| compound | space group | case | functional | result |
|---|---|---|---|---|
| Ag2BiAlS4 | Pmn2_1, No. 31 | - | MACE-MPA-0 (machine-learned potential) | bulk elastic modulus 33 GPa |
| In3Si3PTe8 | P1, No. 1 | dopants on nearby sites | rMS-RPBEl | computed maximum gap around the Fermi energy 0.455 eV; computed energy of the lowest unoccupied state relative to the highest occupied state 0.000 eV |